Relaxed structures from a DFT study of these cases:
- an O vacancy with added S near the interface of SiO2 on the polar faces of 4H-SiC
- an O vacancy near the interface of SiO2 on the polar faces of 4H-SiC

They can include metastable forms and reference structures, such as a clean host or a free molecule. Learned potentials proposed many of the starting structures, and made any amorphous part.

A periodic cell (C91H8O62SSi120, charge +2), relaxed in HSE06:
282
Lattice="11.0972 0 0 -0.4268 11.089 0 -0.8096 0.6209 25.9901" pbc="T T T"
C 4.049 4.63 0.517
C 3.162 7.619 0.643
C 7.96 1.038 0.743
C 4.924 1.633 0.665
C 0.961 5.296 0.734
C 6.15 6.856 0.711
C 8.27 9.021 0.716
C 10.846 0.107 0.782
C 1.882 2.376 0.776
C 10.009 3.045 0.806
C 7.028 3.884 0.788
C 9.176 6.06 0.828
C 0.179 8.283 0.82
C 5.3 9.812 0.798
C 2.312 10.555 0.778
Si 3.621 2.896 1.245
Si 2.745 5.847 1.178
Si 5.731 5.123 1.294
Si 4.872 8.079 1.338
Si 7.032 10.319 1.277
Si 1.455 0.656 1.391
Si 6.593 2.169 1.355
Si 0.602 3.574 1.393
Si 8.733 4.311 1.402
Si -0.231 6.579 1.447
Si 7.847 7.313 1.359
Si 1.891 8.812 1.354
Si 9.978 9.492 1.384
Si 4.029 11.038 1.369
Si 9.63 1.358 1.508
C 2.752 5.835 3.134
C 6.598 2.143 3.246
C 3.622 2.892 3.175
C 5.73 5.104 3.201
C 7.877 7.311 3.244
C 4.88 8.064 3.227
C 1.909 8.797 3.245
C 7.038 10.304 3.201
C 1.472 0.661 3.273
C 9.606 1.38 3.344
C 0.622 3.602 3.275
C 8.738 4.348 3.276
C -0.218 6.564 3.302
C 10.003 9.512 3.269
C 4.038 11.029 3.253
Si 5.314 3.381 3.839
Si 2.344 4.12 3.821
Si 4.451 6.331 3.82
Si 6.596 8.563 3.832
Si 6.176 0.421 3.857
Si 3.189 1.172 3.855
Si 0.215 1.889 3.921
Si 8.304 2.625 3.889
Si 10.449 4.836 3.893
Si 7.44 5.586 3.853
Si 1.502 7.063 3.851
Si 9.585 7.795 3.889
Si 3.611 9.299 3.863
Si 0.623 10.018 3.879
Si 8.732 10.742 3.897
C 5.324 3.373 5.747
C 2.353 4.118 5.738
C 4.464 6.331 5.731
C 6.601 8.554 5.738
C 6.182 0.408 5.76
C 3.196 1.165 5.768
C 0.214 1.889 5.8
C 8.311 2.622 5.774
C 10.454 4.84 5.777
C 7.452 5.585 5.75
C 1.506 7.063 5.753
C 9.596 7.797 5.776
C 3.62 9.294 5.768
C 0.635 10.02 5.779
C 8.739 10.745 5.782
Si 1.492 0.66 6.39
Si 9.594 1.385 6.376
Si 6.602 2.133 6.358
Si 3.623 2.89 6.372
Si 0.653 3.621 6.375
Si 8.741 4.352 6.365
Si 5.741 5.103 6.354
Si 2.775 5.835 6.378
Si -0.204 6.568 6.365
Si 7.877 7.314 6.353
Si 4.898 8.051 6.355
Si 1.919 8.785 6.377
Si 10.026 9.521 6.39
Si 7.033 10.265 6.377
Si 4.05 11.017 6.372
C 5.743 5.103 8.249
C -0.191 6.571 8.248
C 7.88 7.318 8.236
C 1.495 0.665 8.293
C 9.6 1.381 8.256
C 6.608 2.124 8.252
C 3.627 2.885 8.283
C 0.665 3.618 8.261
C 8.752 4.348 8.252
C 2.778 5.832 8.286
C 4.904 8.043 8.262
C 1.926 8.781 8.28
C 10.039 9.526 8.281
C 7.044 10.267 8.28
C 4.056 11.012 8.309
Si 10.061 3.097 8.841
Si 7.017 3.858 8.826
Si 9.185 6.104 8.818
Si 7.901 0.911 8.891
Si 4.911 1.677 8.879
Si 1.927 2.395 8.92
Si 4.053 4.605 8.919
Si 1.071 5.336 8.908
Si 6.187 6.817 8.888
Si 3.208 7.551 8.913
Si 0.217 8.286 8.897
Si 8.332 9.024 8.881
Si 5.352 9.747 8.863
Si 2.324 10.505 8.871
Si -0.644 11.255 8.904
C 10.076 3.081 10.705
C 7.008 3.847 10.684
C 9.19 6.109 10.67
C 7.906 0.911 10.806
C 1.933 2.4 10.835
C 4.061 4.595 10.836
C 1.074 5.33 10.823
C 6.187 6.823 10.797
C 3.217 7.554 10.828
C 0.228 8.284 10.794
C 8.342 9.019 10.774
C 5.356 9.752 10.812
C 2.342 10.51 10.81
C -0.63 11.262 10.806
C 4.915 1.67 10.86
Si 4.067 11.004 11.023
Si 8.763 4.347 11.088
Si 1.498 0.684 11.429
Si 9.618 1.415 11.438
Si 6.657 2.169 11.418
Si 5.793 5.083 11.4
Si -0.233 6.548 11.396
Si 7.914 7.281 11.383
Si 1.924 8.769 11.431
Si 10.053 9.527 11.393
Si 7.09 10.253 11.375
Si 3.606 2.901 11.517
Si 0.621 3.612 11.455
Si 2.782 5.827 11.461
Si 4.912 8.03 11.482
C 8.764 4.327 12.813
C 7.093 10.22 13.245
C 1.524 0.67 13.293
C 5.843 5.064 13.287
C -0.263 6.517 13.299
C 7.933 7.248 13.28
C 1.899 8.787 13.304
C 10.058 9.541 13.267
C 9.599 1.43 13.407
C 6.654 2.179 13.376
C 0.578 3.607 13.406
C 2.8 5.846 13.366
C 4.932 8.037 13.437
C 3.604 2.915 13.481
Si 6.319 0.407 13.748
Si 10.219 4.781 13.845
Si 7.666 5.419 13.8
Si 8.406 2.876 13.872
Si 1.433 7.049 13.913
Si 9.626 7.799 13.857
Si 0.649 10.041 13.908
Si 8.779 10.749 13.915
Si 0.222 1.863 13.996
Si 5.363 3.407 13.981
Si 4.566 6.262 13.956
Si 6.694 8.484 13.955
C 4.073 10.981 14.038
Si 3.129 1.214 14.114
Si 2.242 4.196 14.056
Si 3.532 9.105 14.144
C 8.749 4.387 15.137
H 1.268 7.107 15.36
O 9.579 7.941 15.487
O 0.701 10.233 15.547
O 8.716 10.489 15.541
O 5.512 3.571 15.613
O 4.762 6.086 15.584
O 7.026 8.515 15.577
S 5.137 10.843 15.61
O 2.813 1.216 15.721
O 0.304 1.629 15.658
O 1.936 4.486 15.656
O 3.193 8.733 15.698
Si 8.505 8.977 16.135
H 8.736 4.426 16.223
Si 1.425 0.574 16.289
Si 5.121 4.832 16.564
H 10.252 1.813 17.024
Si 2.325 5.06 17.133
O 2.396 6.672 17.216
Si 2.983 8.176 17.217
O 7.298 1.809 17.351
O 3.795 4.454 17.404
Si 6.037 0.848 17.473
O 6.161 5.19 17.734
O 8.69 8.945 17.708
O 4.465 8.249 17.846
O 4.715 1.604 17.913
O 9.879 1.574 17.881
O 1.121 11.475 17.875
O 1.987 9.074 18.114
O 5.957 10.501 18.11
O 1.399 4.497 18.323
Si 8.512 2.196 18.407
O 8.601 3.808 18.552
O 8.84 6.495 18.737
Si 5.472 9.073 18.783
Si 8.317 8.009 18.975
Si 1.383 10.299 18.995
O 6.706 8.102 19.089
Si 5.744 5.071 19.34
Si 4.371 2.277 19.368
O 2.803 2.558 19.447
Si 8.576 5.104 19.537
O 5.266 3.56 19.646
Si 1.712 3.707 19.716
H 4.721 6.038 19.722
O -0.03 10.006 19.685
O 8.089 1.467 19.781
O 4.732 9.507 20.124
O 0.344 3.034 20.235
O 7.104 5.261 20.185
O 2.413 10.644 20.214
O 8.958 8.618 20.304
O 4.855 1.14 20.388
O 9.656 4.9 20.705
Si 3.939 10.741 20.786
O 2.294 4.685 20.887
Si 10.006 9.707 20.866
Si 8.579 1.179 21.3
O 9.181 11.019 21.322
Si -0.658 3.644 21.364
O 9.382 2.506 21.774
O 0.991 6.733 21.791
O -0.315 9.045 22.116
O 7.252 0.903 22.192
Si 1.561 5.275 22.214
O 4.417 10.667 22.322
O 0.307 4.258 22.531
Si 0.141 7.668 22.802
Si 5.567 11.516 23.113
O 9.927 6.813 23.248
O 2.481 5.503 23.524
O 5.212 1.587 23.878
O 8.817 4.458 24.134
O 1.11 7.945 24.073
O 4.067 3.702 24.233
O 9.762 2.031 24.342
O 5.046 5.989 24.321
O 3.914 8.177 24.288
O 6.658 8.246 24.296
O 6.145 10.65 24.33
O 2.605 1.581 24.39
O 2.377 10.118 24.361
O 8.691 10.381 24.356
O -0.012 11.233 24.358
Si 9.567 5.876 24.504
Si 3.645 5.179 24.613
Si 4.049 2.214 24.774
Si 5.301 7.509 24.83
Si 2.424 8.564 24.785
Si 7.302 9.667 24.852
Si 1.486 11.317 24.925
Si 9.622 11.624 24.907
Si 8.794 3.116 25.071
O -0.116 5.669 25.315
O 7.452 2.129 25.361
O 8.528 6.755 25.389
H 0.993 3.005 25.672
H 6.252 4.493 25.683
H -0.646 8.858 25.716
H 4.457 10.442 25.696

A periodic cell (C91H8O62SSi120), relaxed in HSE06:
282
Lattice="11.0972 0 0 -0.4268 11.089 0 -0.8096 0.6209 25.9901" pbc="T T T"
C 4.061 4.635 0.514
C 3.169 7.621 0.637
C 7.968 1.045 0.735
C 4.934 1.636 0.653
C 0.971 5.299 0.729
C 6.158 6.861 0.708
C 8.277 9.026 0.711
C 10.854 0.107 0.778
C 1.889 2.378 0.767
C 10.018 3.05 0.801
C 7.034 3.887 0.783
C 9.184 6.064 0.815
C 0.184 8.285 0.812
C 5.307 9.814 0.787
C 2.32 10.557 0.768
Si 3.628 2.897 1.24
Si 2.752 5.849 1.179
Si 5.738 5.127 1.298
Si 4.877 8.082 1.338
Si 7.036 10.323 1.275
Si 1.462 0.658 1.389
Si 6.599 2.172 1.354
Si 0.61 3.576 1.392
Si 8.738 4.315 1.398
Si -0.225 6.58 1.443
Si 7.855 7.317 1.356
Si 1.896 8.814 1.351
Si 9.984 9.494 1.385
Si 4.037 11.041 1.365
Si 9.636 1.361 1.504
C 2.752 5.835 3.127
C 6.596 2.143 3.237
C 3.622 2.892 3.164
C 5.729 5.104 3.196
C 7.877 7.311 3.236
C 4.879 8.064 3.218
C 1.907 8.797 3.235
C 7.036 10.305 3.191
C 4.037 11.029 3.242
C 1.471 0.661 3.264
C 9.604 1.38 3.336
C 0.622 3.602 3.266
C 8.737 4.349 3.266
C -0.22 6.563 3.293
C 10.001 9.512 3.263
Si 5.311 3.379 3.841
Si 2.343 4.118 3.822
Si 4.449 6.332 3.822
Si 6.593 8.563 3.834
Si 6.173 0.42 3.859
Si 3.187 1.171 3.856
Si 0.213 1.888 3.92
Si 8.3 2.624 3.889
Si 10.447 4.835 3.892
Si 7.439 5.586 3.854
Si 1.499 7.063 3.851
Si 9.583 7.795 3.889
Si 3.609 9.299 3.863
Si 0.621 10.018 3.88
Si 8.727 10.742 3.898
C 6.172 0.404 5.748
C 5.314 3.369 5.739
C 2.345 4.113 5.73
C 7.443 5.582 5.742
C 4.455 6.33 5.723
C 1.496 7.059 5.742
C 6.592 8.553 5.73
C 3.186 1.161 5.755
C 0.203 1.886 5.79
C 8.298 2.619 5.766
C 10.444 4.836 5.768
C 9.587 7.794 5.767
C 3.61 9.291 5.754
C 0.624 10.017 5.769
C 8.726 10.742 5.774
Si 1.483 0.657 6.395
Si 9.581 1.383 6.378
Si 6.587 2.125 6.37
Si 3.614 2.881 6.381
Si 0.643 3.616 6.376
Si 8.729 4.347 6.368
Si 5.731 5.098 6.355
Si 2.765 5.831 6.378
Si -0.213 6.564 6.365
Si 7.866 7.313 6.355
Si 4.887 8.053 6.363
Si 1.91 8.784 6.381
Si 10.014 9.518 6.391
Si 7.017 10.264 6.388
Si 4.039 11.014 6.382
C 9.579 1.376 8.247
C 6.582 2.112 8.249
C 8.733 4.341 8.243
C 5.728 5.096 8.236
C -0.209 6.565 8.238
C 7.864 7.314 8.227
C 1.479 0.657 8.28
C 3.615 2.872 8.277
C 0.648 3.614 8.252
C 2.762 5.826 8.274
C 4.889 8.046 8.255
C 1.909 8.778 8.267
C 10.015 9.52 8.27
C 7.017 10.263 8.275
C 4.035 11.005 8.275
Si 10.044 3.09 8.841
Si 6.993 3.842 8.827
Si 9.166 6.097 8.816
Si 7.876 0.903 8.901
Si 4.884 1.638 8.926
Si 1.912 2.386 8.916
Si 4.036 4.593 8.912
Si 1.057 5.33 8.906
Si 6.167 6.814 8.882
Si 3.191 7.549 8.908
Si 0.2 8.283 8.89
Si 8.302 9.026 8.885
Si 5.31 9.764 8.906
Si 2.327 10.505 8.895
Si -0.663 11.25 8.896
C 10.057 3.074 10.7
C 6.985 3.829 10.677
C 9.168 6.098 10.662
C 7.879 0.903 10.806
C 4.879 1.633 10.85
C 1.91 2.391 10.82
C 4.041 4.592 10.817
C 1.057 5.324 10.815
C 6.17 6.809 10.778
C 3.195 7.548 10.812
C 0.194 8.272 10.776
C 8.304 9.018 10.771
C 5.309 9.76 10.803
C 2.314 10.501 10.773
C -0.67 11.254 10.784
Si 8.736 4.333 11.083
Si 1.469 0.655 11.391
Si 9.587 1.405 11.439
Si 6.606 2.144 11.43
Si 5.774 5.073 11.386
Si -0.254 6.54 11.391
Si 7.89 7.276 11.374
Si 1.894 8.778 11.402
Si 10.016 9.52 11.38
Si 7.03 10.25 11.399
Si 4.006 10.973 11.433
Si 3.602 2.884 11.492
Si 0.608 3.603 11.451
Si 2.77 5.826 11.453
Si 4.903 8.038 11.457
C 8.743 4.314 12.806
C 1.471 0.657 13.247
C 10.019 9.532 13.248
C 5.823 5.054 13.269
C -0.278 6.508 13.292
C 7.912 7.242 13.266
C 1.871 8.772 13.273
C 7.039 10.242 13.27
C 3.994 10.952 13.324
C 9.582 1.429 13.412
C 6.626 2.157 13.371
C 0.568 3.606 13.406
C 2.793 5.841 13.358
C 4.923 8.027 13.404
C 3.583 2.904 13.454
Si 6.17 0.39 13.847
Si 10.197 4.77 13.836
Si 7.643 5.413 13.782
Si 9.605 7.791 13.841
Si 3.158 1.127 13.937
Si 8.364 2.858 13.863
Si 4.565 6.269 13.939
Si 1.427 7.051 13.896
Si 6.673 8.497 13.939
Si 0.618 10.025 13.868
Si 8.731 10.747 13.905
Si 0.221 1.851 13.977
Si 5.349 3.386 13.959
Si 2.247 4.184 14.047
Si 3.547 9.184 14.016
C 8.724 4.383 15.123
H 1.271 7.113 15.347
O 9.569 7.928 15.476
O 0.664 10.2 15.512
O 8.727 10.479 15.533
O 2.924 1.036 15.565
O 0.404 1.637 15.639
O 5.52 3.577 15.591
O 4.812 6.1 15.571
O 7.025 8.478 15.56
O 3.237 8.842 15.608
O 1.99 4.509 15.661
S 5.314 10.973 15.812
Si 8.49 8.97 16.108
Si 1.515 0.532 16.201
H 8.708 4.426 16.208
Si 5.177 4.839 16.542
H 10.45 1.823 17.094
Si 2.409 5.139 17.107
Si 3.095 8.281 17.128
O 2.539 6.752 17.157
O 7.539 1.857 17.386
O 3.86 4.501 17.412
Si 6.294 0.854 17.52
O 6.236 5.162 17.717
O 8.676 8.96 17.688
O 4.576 8.425 17.764
O 1.221 11.49 17.802
O 4.99 1.695 17.978
O 10.108 1.666 17.985
O 2.073 9.103 18.086
O 1.488 4.615 18.331
Si 8.704 2.268 18.438
O 6.14 10.615 18.426
O 8.771 3.884 18.565
O 8.923 6.563 18.777
Si 5.54 9.152 18.829
Si 1.456 10.334 18.942
Si 8.337 8.059 18.978
O 6.729 8.108 19.145
Si 5.821 5.106 19.325
Si 4.483 2.323 19.374
O 2.899 2.616 19.382
Si 8.672 5.162 19.554
O 0.035 10.044 19.644
O 5.3 3.641 19.75
Si 1.818 3.767 19.685
H 4.828 6.119 19.67
O 8.233 1.574 19.82
O 4.689 9.47 20.149
O 0.444 3.109 20.225
O 7.187 5.29 20.171
O 2.443 10.7 20.196
O 8.988 8.709 20.287
O 4.869 1.186 20.446
O 9.728 4.951 20.751
Si 10.077 9.758 20.833
Si 3.969 10.767 20.779
O 2.394 4.72 20.889
Si 8.682 1.234 21.328
O 9.284 11.071 21.346
Si -0.561 3.689 21.365
O 9.506 2.545 21.819
O 1.038 6.754 21.776
O -0.26 9.057 22.08
O 7.337 0.949 22.206
Si 1.641 5.309 22.2
O 4.482 10.685 22.316
O 0.402 4.286 22.542
Si 0.171 7.68 22.778
Si 5.622 11.553 23.094
O 9.955 6.827 23.234
O 2.539 5.563 23.521
O 5.248 1.617 23.86
O 8.844 4.465 24.126
O 1.121 7.953 24.064
O 4.061 3.71 24.225
O 9.774 2.032 24.35
O 5.085 5.989 24.329
O 3.925 8.169 24.285
O 6.664 8.265 24.293
O 6.181 10.683 24.322
O 2.634 1.572 24.374
O 2.393 10.116 24.355
O 8.717 10.376 24.356
O 0.005 11.243 24.352
Si 9.59 5.888 24.49
Si 3.674 5.192 24.618
Si 4.073 2.218 24.761
Si 5.317 7.516 24.833
Si 2.436 8.562 24.782
Si 7.317 9.681 24.85
Si 1.504 11.318 24.919
Si 9.639 11.625 24.909
Si 8.808 3.125 25.069
O -0.099 5.68 25.307
O 7.459 2.145 25.353
O 8.541 6.76 25.373
H 0.997 3.006 25.663
H 6.256 4.497 25.68
H -0.645 8.861 25.709
H 4.466 10.443 25.685

A periodic cell (C91H8O62SSi120, charge +1, net moment 1 μB), relaxed in HSE06:
282
Lattice="11.0972 0 0 -0.4268 11.089 0 -0.8096 0.6209 25.9901" pbc="T T T"
C 4.062 4.638 0.516
C 3.171 7.624 0.639
C 7.969 1.047 0.738
C 4.935 1.638 0.657
C 0.972 5.302 0.731
C 6.159 6.864 0.71
C 8.278 9.029 0.714
C 10.855 0.111 0.78
C 1.891 2.381 0.77
C 10.019 3.052 0.803
C 7.036 3.89 0.786
C 9.185 6.067 0.819
C 0.186 8.288 0.815
C 5.308 9.817 0.79
C 2.321 10.56 0.771
Si 3.63 2.9 1.242
Si 2.754 5.852 1.18
Si 5.74 5.129 1.299
Si 4.879 8.085 1.339
Si 7.038 10.326 1.276
Si 1.463 0.661 1.39
Si 6.601 2.175 1.355
Si 0.611 3.579 1.393
Si 8.74 4.318 1.4
Si -0.223 6.583 1.445
Si 7.857 7.32 1.358
Si 1.898 8.818 1.352
Si 9.986 9.497 1.386
Si 4.038 11.044 1.367
Si 9.637 1.364 1.506
C 2.754 5.839 3.13
C 6.599 2.147 3.241
C 3.624 2.895 3.168
C 5.732 5.108 3.199
C 7.879 7.315 3.24
C 4.882 8.068 3.222
C 1.909 8.801 3.239
C 7.039 10.309 3.195
C 4.04 11.033 3.246
C 1.473 0.664 3.268
C 9.607 1.384 3.339
C 0.624 3.605 3.27
C 8.74 4.352 3.27
C -0.218 6.567 3.297
C 10.004 9.516 3.266
Si 5.314 3.383 3.841
Si 2.346 4.122 3.822
Si 4.452 6.336 3.822
Si 6.596 8.567 3.834
Si 6.176 0.424 3.859
Si 3.19 1.175 3.856
Si 0.216 1.891 3.921
Si 8.303 2.628 3.89
Si 10.449 4.839 3.893
Si 7.441 5.589 3.854
Si 1.502 7.067 3.851
Si 9.585 7.799 3.889
Si 3.611 9.303 3.863
Si 0.623 10.021 3.88
Si 8.73 10.745 3.898
C 5.318 3.373 5.742
C 2.349 4.118 5.734
C 7.447 5.587 5.745
C 4.458 6.335 5.726
C 1.5 7.065 5.747
C 6.595 8.557 5.734
C 6.176 0.409 5.752
C 3.19 1.166 5.759
C 0.207 1.89 5.795
C 8.302 2.624 5.77
C 10.448 4.841 5.771
C 9.59 7.798 5.771
C 3.613 9.296 5.759
C 0.628 10.022 5.774
C 8.73 10.746 5.778
Si 1.488 0.661 6.395
Si 9.585 1.387 6.377
Si 6.591 2.13 6.367
Si 3.618 2.885 6.379
Si 0.647 3.621 6.375
Si 8.733 4.352 6.366
Si 5.734 5.103 6.353
Si 2.769 5.835 6.377
Si -0.21 6.569 6.364
Si 7.869 7.318 6.353
Si 4.89 8.057 6.361
Si 1.914 8.789 6.381
Si 10.017 9.523 6.389
Si 7.021 10.269 6.385
Si 4.043 11.018 6.38
C 8.738 4.346 8.247
C 5.732 5.102 8.24
C -0.204 6.571 8.242
C 7.868 7.319 8.231
C 1.485 0.661 8.288
C 9.585 1.381 8.251
C 6.588 2.118 8.253
C 3.62 2.877 8.281
C 0.653 3.619 8.256
C 2.766 5.831 8.277
C 4.893 8.051 8.259
C 1.914 8.785 8.274
C 10.02 9.525 8.275
C 7.022 10.268 8.28
C 4.041 11.011 8.28
Si 10.049 3.095 8.839
Si 6.999 3.849 8.823
Si 9.171 6.103 8.815
Si 7.883 0.909 8.896
Si 4.889 1.644 8.921
Si 1.917 2.392 8.915
Si 4.04 4.599 8.91
Si 1.06 5.336 8.904
Si 6.171 6.819 8.879
Si 3.195 7.553 8.906
Si 0.204 8.288 8.889
Si 8.308 9.03 8.881
Si 5.314 9.769 8.9
Si 2.336 10.511 8.896
Si -0.657 11.255 8.896
C 10.062 3.08 10.703
C 6.992 3.839 10.678
C 9.172 6.105 10.666
C 7.887 0.91 10.809
C 1.915 2.397 10.825
C 4.045 4.597 10.821
C 1.06 5.33 10.818
C 6.173 6.815 10.781
C 3.199 7.553 10.815
C 0.199 8.279 10.781
C 8.311 9.021 10.775
C 5.315 9.765 10.809
C 2.326 10.508 10.791
C -0.662 11.259 10.791
C 4.887 1.64 10.858
Si 8.743 4.34 11.082
Si 1.476 0.664 11.394
Si 9.597 1.412 11.437
Si 6.617 2.157 11.414
Si 0.612 3.61 11.449
Si 5.777 5.079 11.383
Si -0.25 6.546 11.39
Si 7.892 7.279 11.373
Si 1.898 8.78 11.403
Si 10.022 9.526 11.38
Si 7.04 10.254 11.38
Si 4.023 10.982 11.423
Si 3.604 2.892 11.489
Si 2.772 5.83 11.45
Si 4.904 8.04 11.452
C 8.749 4.321 12.807
C 1.478 0.661 13.255
C 5.826 5.058 13.27
C -0.278 6.514 13.296
C 7.913 7.245 13.273
C 1.87 8.774 13.276
C 10.022 9.537 13.255
C 7.053 10.236 13.263
C 9.591 1.435 13.422
C 6.636 2.171 13.372
C 0.571 3.612 13.406
C 2.793 5.845 13.359
C 4.923 8.03 13.406
C 3.998 10.958 13.366
C 3.585 2.909 13.46
Si 6.21 0.41 13.772
Si 10.202 4.777 13.838
Si 7.646 5.414 13.786
Si 9.605 7.795 13.844
Si 3.154 1.141 13.943
Si 8.38 2.869 13.866
Si 4.562 6.268 13.937
Si 1.425 7.051 13.898
Si 6.672 8.491 13.931
Si 0.621 10.03 13.876
Si 8.746 10.758 13.909
Si 0.234 1.862 13.984
Si 5.347 3.398 13.958
Si 2.245 4.191 14.046
Si 3.537 9.167 14.021
C 8.729 4.388 15.127
H 1.272 7.12 15.349
O 9.55 7.935 15.479
O 0.663 10.205 15.52
O 8.706 10.497 15.541
O 2.975 0.989 15.58
O 0.452 1.653 15.645
O 5.515 3.57 15.593
O 4.807 6.102 15.567
O 6.999 8.534 15.564
O 3.241 8.861 15.623
O 1.982 4.504 15.66
S 5.364 10.904 15.771
Si 8.487 8.982 16.117
Si 1.536 0.527 16.213
H 8.712 4.43 16.213
Si 5.17 4.842 16.538
H 10.443 1.848 17.084
Si 2.398 5.127 17.108
O 2.523 6.741 17.149
Si 3.076 8.266 17.134
O 7.474 1.858 17.397
O 3.853 4.494 17.406
Si 6.243 0.863 17.562
O 6.232 5.175 17.704
O 8.664 8.958 17.694
O 4.563 8.391 17.762
O 1.235 11.487 17.812
O 4.89 1.629 17.933
O 10.054 1.623 17.938
O 2.065 9.096 18.089
O 1.477 4.604 18.329
O 6.127 10.562 18.327
Si 8.68 2.25 18.437
O 8.757 3.861 18.563
O 8.914 6.543 18.766
Si 5.531 9.109 18.823
Si 8.34 8.04 18.982
Si 1.448 10.324 18.953
O 6.728 8.087 19.139
Si 5.816 5.084 19.31
Si 4.445 2.302 19.354
O 2.874 2.608 19.387
Si 8.664 5.146 19.553
O 0.023 10.042 19.641
O 5.324 3.589 19.67
Si 1.795 3.765 19.692
H 4.803 6.068 19.677
O 8.213 1.533 19.805
O 4.708 9.48 20.137
O 0.42 3.101 20.216
O 7.174 5.27 20.163
O 2.441 10.68 20.203
O 8.989 8.69 20.287
O 4.877 1.164 20.402
O 9.717 4.944 20.747
Si 10.073 9.746 20.839
Si 3.965 10.759 20.783
O 2.381 4.71 20.89
Si 8.667 1.217 21.325
O 9.271 11.057 21.341
Si -0.576 3.68 21.368
O 9.482 2.536 21.8
O 1.031 6.743 21.778
O -0.256 9.051 22.078
O 7.32 0.937 22.195
Si 1.632 5.3 22.209
O 4.475 10.688 22.313
O 0.393 4.273 22.538
Si 0.173 7.674 22.784
Si 5.616 11.549 23.103
O 9.954 6.826 23.236
O 2.533 5.551 23.523
O 5.242 1.615 23.858
O 8.844 4.466 24.126
O 1.127 7.951 24.064
O 4.069 3.711 24.226
O 9.77 2.034 24.345
O 5.081 5.993 24.328
O 3.928 8.176 24.286
O 6.667 8.264 24.294
O 6.178 10.679 24.324
O 2.633 1.577 24.377
O 2.391 10.12 24.355
O 8.715 10.38 24.355
O 0.005 11.246 24.352
Si 9.588 5.889 24.496
Si 3.675 5.192 24.621
Si 4.072 2.221 24.766
Si 5.318 7.518 24.834
Si 2.438 8.567 24.784
Si 7.319 9.679 24.853
Si 1.504 11.322 24.921
Si 9.639 11.628 24.91
Si 8.808 3.126 25.07
O -0.099 5.683 25.31
O 7.46 2.146 25.355
O 8.539 6.761 25.377
H 0.999 3.009 25.666
H 6.259 4.5 25.682
H -0.643 8.863 25.711
H 4.466 10.446 25.688
